DFT results

With DFT-LDA, we obtain for monoclinic (P21/c) HfO2 with Ce on 12.5% of the cation sites, with the dopants clustered on neighbouring sites (stress-free, Hf28Ce4O64 cell) (remark: not checked against measurements) an energy relative to the polar orthorhombic Pca2_1 phase of -17.1 meV per formula unit. Calculations on antipolar orthorhombic (Pbca) ZrO2 with Sb on 18.8% of the cation sites and compensating vacancies on 4.69% of the O sites (stress-free, one quasi-random Zr26Sb6O61 cell) with HSE06 on r2SCAN+rVV10 geometries (remark: not checked against measurements; a more distorted form of the stress-free antipolar phase is lower) yield an energy relative to the polar orthorhombic Pca2_1 phase of 35.9 meV per formula unit. Calculations on monoclinic (P21/c) Hf0.5Zr0.5O2 with Dy on 12.5% of the cation sites and compensating vacancies on 3.12% of the O sites (stress-free, one quasi-random Hf14Zr14Dy4O62 cell) with DFT-LDA (remark: not checked against measurements) yield an energy relative to the polar orthorhombic Pca2_1 phase of -14.4 meV per formula unit. Calculations on monoclinic (P21/c) HfO2 with Al on 12.5% of the cation sites and F on 6.25% of the anion sites (stress-free, one quasi-random Hf28Al4O60F4 cell) with GGA-PBEsol (remark: not checked against measurements; a more distorted form of the stress-free polar phase is lower) yield an energy relative to the polar orthorhombic Pca2_1 phase of -65.9 meV per formula unit. With r²SCAN, we obtain for the non-polar Pbcn phase of HfO2 with 12.5% of the cations replaced by Sn (fully relaxed, single Hf28Sn4O64 SQS) (remark: not checked against measurements) an energy relative to the polar orthorhombic Pca2_1 phase of -22.9 meV per formula unit. With HSE06 on r2SCAN+rVV10 geometries, we obtain for antipolar orthorhombic (Pbca) HfO2 with Ni on 3.12% of the cation sites and compensating vacancies on 1.56% of the O sites (stress-free, one quasi-random Hf31NiO63 cell) (remark: not checked against measurements) an energy relative to the polar orthorhombic Pca2_1 phase of -5.3 meV per formula unit. With r²SCAN, we obtain for antipolar orthorhombic Pbca Hf0.5Zr0.5O2 with an erbium cation fraction of 18.8% and a compensating oxygen-vacancy concentration of 4.69% of O sites (fully relaxed, single Hf13Zr13Er6O61 SQS) (remark: not checked against measurements; the polar phase is strongly distorted; a more distorted form of the stress-free polar phase is lower; the antipolar phase is strongly distorted; a more distorted form of the stress-free antipolar phase is lower) an energy relative to the polar orthorhombic Pca2_1 phase of -18.2 meV per formula unit. With HSE06 on r2SCAN+rVV10 geometries, we obtain for tetragonal (P42/nmc) ZrO2 with Si on 3.12% of the cation sites and uncompensated vacancies on 3.12% of the O sites (stress-free, one quasi-random Zr31SiO62 cell) (remark: the same calculation in r2SCAN+rVV10 missed its lab check) an energy relative to the polar orthorhombic Pca2_1 phase of -7.6 meV per formula unit. Calculations on the nonpolar orthorhombic Pbcn polymorph of Hf0.5Zr0.5O2 at cation fractions of 3.12% Y and 3.12% Ta (fully relaxed, single Hf15Zr15YTaO64 SQS) with r²SCAN (remark: not checked against measurements) yield an energy relative to the polar orthorhombic Pca2_1 phase of 40.4 meV per formula unit. Calculations on monoclinic HfO2 of space group P21/c doped with Al (12.5% of cation sites) and Ge (6.25% of cation sites), compensated by vacancies on 3.12% of O sites (fully relaxed, single Hf26Al4Ge2O62 SQS) with r²SCAN (remark: not checked against measurements; the polar phase is strongly distorted) yield an energy relative to the polar orthorhombic Pca2_1 phase of -80.4 meV per formula unit. With r2SCAN+rVV10, we obtain for antipolar o-HfO2 (Pbca) (unstrained) (remark: not checked against measurements) an energy relative to the polar orthorhombic Pca2_1 phase of -19.8 meV per formula unit. Calculations on antipolar orthorhombic Pbca Hf0.5Zr0.5O2 with a strontium cation fraction of 6.25% and a compensating oxygen-vacancy concentration of 3.12% of O sites (fully relaxed, single Hf15Zr15Sr2O62 SQS) with HSE06 on r2SCAN+rVV10 geometries (remark: not checked against measurements) yield an energy relative to the polar orthorhombic Pca2_1 phase of -16.6 meV per formula unit. With GGA-PBEsol, we obtain for Gd,Ta co-doped antipolar orthorhombic Pbca Hf0.5Zr0.5O2 with 12.5% Gd and 12.5% Ta on the cation sites (fully relaxed, single Hf12Zr12Gd4Ta4O64 SQS) (remark: not checked against measurements) an energy relative to the polar orthorhombic Pca2_1 phase of -10.6 meV per formula unit. Calculations on (La, Ta) co-doped monoclinic HfO2 (P21/c) with 3.12% La and 3.12% Ta on the cation sites (fully relaxed, single Hf30LaTaO64 SQS) with GGA-PBEsol (remark: not checked against measurements) yield an energy relative to the polar orthorhombic Pca2_1 phase of -51.0 meV per formula unit. Calculations on monoclinic (P21/c) ZrO2 with Gd on 12.5% of the cation sites, Ti on 6.25% of the cation sites and compensating vacancies on 3.12% of the O sites (stress-free, one quasi-random Zr26Gd4Ti2O62 cell) with GGA-PBEsol (remark: not checked against measurements; the polar phase is strongly distorted) yield an energy relative to the polar orthorhombic Pca2_1 phase of -21.4 meV per formula unit. Calculations on monoclinic ZrO2 of space group P21/c doped with Al (12.5% of cation sites) and Ge (6.25% of cation sites), compensated by vacancies on 3.12% of O sites (fully relaxed, single Zr26Al4Ge2O62 SQS) with DFT-LDA (remark: not checked against measurements; the polar phase is strongly distorted) yield an energy relative to the polar orthorhombic Pca2_1 phase of -79.8 meV per formula unit.